Computed values

crystal, symmetry, case, method, remark, result
zinc-blende ZnS, -, "nearest-neighbor Va_Zn–Ag_Zn pair, charge -1", DFT-r2SCAN, "such values missed their lab check, which had only other elements", initial-state S 2p binding-energy shift from the perfect crystal (one atom 1.7 Å from the defect's centre) 0.43 eV; initial-state S 2p binding-energy shift from the perfect crystal (mean over 2 atoms 2.9 Å from the defect's centre) -1.34 eV; initial-state S 2p binding-energy shift from the perfect crystal (mean over 2 atoms 3.1 Å from the defect's centre) -0.81 eV; initial-state Zn 2p binding-energy shift from the perfect crystal (mean over 2 atoms 3.3 Å from the defect's centre) -0.79 eV; initial-state S 2p binding-energy shift from the perfect crystal (one atom 3.3 Å from the defect's centre) 0.41 eV; initial-state S 2p binding-energy shift from the perfect crystal (one atom 4.1 Å from the defect's centre) -0.61 eV
2H-WS2, P63/mmc, "Mo on W's site next to interstitial H, 2H polytype, at the measured lattice, charge -1", DFT-r2SCAN, "such values missed their lab check, which had only other elements", initial-state S 2p binding-energy shift from the perfect crystal (one atom 0.6 Å from the defect's centre) -0.18 eV; initial-state W 4f binding-energy shift from the perfect crystal (mean over 2 atoms 2.3 Å from the defect's centre) -0.49 eV; initial-state S 2p binding-energy shift from the perfect crystal (one atom 2.8 Å from the defect's centre) -0.52 eV; initial-state S 2p binding-energy shift from the perfect crystal (mean over 2 atoms 2.9 Å from the defect's centre) -0.54 eV; initial-state S 2p binding-energy shift from the perfect crystal (mean over 2 atoms 3.4 Å from the defect's centre) -0.33 eV; initial-state S 2p binding-energy shift from the perfect crystal (mean over 2 atoms 3.9 Å from the defect's centre) -0.18 eV